First-principles data

r2SCAN run on Hf2TiInC [P4/mmm] finished: per-atom electron population of the occupied Hf(5d) states = 3.0, centre of gravity of the occupied Hf 5d states with respect to the Fermi energy = -2.81 eV, per-atom electron population of the occupied Ti(3d) states = 2.8, centre of gravity of the occupied Ti 3d states with respect to the Fermi energy = -2.05 eV, per-atom electron population of the occupied In(5s) states = 1.1, centre of gravity of the occupied In 5s states with respect to the Fermi energy = -6.85 eV
r2SCAN+rVV10 run on C16H11F3O [P-1] finished: per-atom electron population of the occupied C(2p) states = 2.7, band center ε_2p − E_VBM of occupied C states = -4.60 eV, per-atom electron population of the occupied H(1s) states = 0.7, band center ε_1s − E_VBM of occupied H states = -5.44 eV, per-atom electron population of the occupied O(2p) states = 4.6, band center ε_2p − E_VBM of occupied O states = -2.70 eV
r2SCAN run on La6Ir2C [P21/c] finished: per-atom electron population of the occupied La(5d) states = 2.1, centre of gravity of the occupied La 5d states with respect to the Fermi energy = -1.89 eV, per-atom electron population of the occupied La(4f) states = 0.2, centre of gravity of the occupied La 4f states with respect to the Fermi energy = -1.81 eV, per-atom electron population of the occupied Ir(5d) states = 8.0, centre of gravity of the occupied Ir 5d states with respect to the Fermi energy = -2.63 eV
r2SCAN+U+rVV10 run on Li2MnBr6 [P-31m] finished: per-atom electron population of the occupied Mn(3d) states = 5.2, band center ε_3d − E_VBM of occupied Mn states = -4.01 eV, per-atom electron population of the occupied Br(4p) states = 5.4, band center ε_4p − E_VBM of occupied Br states = -1.65 eV
r2SCAN+rVV10 run on Rb2CdInBr5 [Cmc21] finished: per-atom electron population of the occupied Rb(4p) states = 6.0, band center ε_4p − E_VBM of occupied Rb states = -10.47 eV, per-atom electron population of the occupied Cd(4d) states = 10, band center ε_4d − E_VBM of occupied Cd states = -8.27 eV, per-atom electron population of the occupied In(5s) states = 1.9, band center ε_5s − E_VBM of occupied In states = -2.59 eV
r2SCAN+U run on Rb3Na2UF9 [P-3m1] finished: per-atom electron population of the occupied F(2p) states = 5.6, band center ε_2p − E_VBM of occupied F states = -4.08 eV
r2SCAN run on Cu2AgZn6 [C2/m] finished: per-atom electron population of the occupied Cu(3d) states = 9.8, centre of gravity of the occupied Cu 3d states with respect to the Fermi energy = -3.46 eV, per-atom electron population of the occupied Ag(4d) states = 9.9, centre of gravity of the occupied Ag 4d states with respect to the Fermi energy = -5.40 eV, per-atom electron population of the occupied Zn(3d) states = 10, centre of gravity of the occupied Zn 3d states with respect to the Fermi energy = -8.02 eV
r2SCAN run on Ba3Ca2Ge2N6 [C2/c] finished: per-atom electron population of the occupied Ba(5p) states = 5.9, band center ε_5p − E_VBM of occupied Ba states = -12.19 eV, per-atom electron population of the occupied Ge(4s) states = 1.0, band center ε_4s − E_VBM of occupied Ge states = -10.05 eV, per-atom electron population of the occupied Ge(4p) states = 1.3, band center ε_4p − E_VBM of occupied Ge states = -3.31 eV